DFT results

Q: What does LDA give for Hf3VN4 (Imm2)?
A: The formation energy is -1.90 eV per atom.

Q: What does r²SCAN+rVV10 give for Sr2ZnOsO6 (P4/mmm)?
A: The density of states within about 0.2 eV of the Fermi level is 0.532 states/eV per atom.

Task: estimate the HSE03 result for FeTaSe2Te2 (P-6m2).
Answer: calculated band gap 0.00 eV

Task: estimate the MACE-MPA-0 (machine-learned potential) result for Ga2AsN (R3m).
Answer: volume 17.3 Å³ per atom

Task: estimate the PBE+D3(BJ) result for CdZnP2S6 (C2).
Answer: shortest distance from Zn to its first shell of neighbours 2.552 Å and longest distance from Zn to its first shell of neighbours 2.562 Å

Task: estimate the PBE result for Ga2AlP2As (P3m1).
Answer: lowest optical phonon at the zone centre (negative if imaginary) 63.37 cm⁻¹

Q: What does PBE give for ordered AlSb0.5As0.5 (R3m) (-0.8% biaxial strain parallel to (0001))?
A: The strain normal to the (0001) plane is 0.401 %.

Task: estimate the rVV10 result for ordered W0.5Mo0.5O3 (P2_1/m) (-2% biaxial strain parallel to (001)).
Answer: volume 12.8 Å³ per atom